When L12 TiIr3 (at 10 GPa) is calculated with CHGNet 0.3.0 (machine-learned potential) (remark: without LO-TO splitting), the top optical phonon is 178 cm⁻¹.